Simulation summary

[SevenNet-l3i5 (machine-learned potential)] fergusonite lutetium tantalate (C2/c): formation energy from the elements = -3.3 eV/atom
[PET-MAD-S 1.6 (machine-learned potential)] Na2LaBiTe4 (P2/m): formation energy from the elements = -1.2 eV/atom
[PBEsol] Cu2Lu2STe3 (C2): formation energy from the elements = -0.9 eV/atom
[r2SCAN] Zr4TiHfN6 (P3m1): formation energy from the elements = -1.9 eV/atom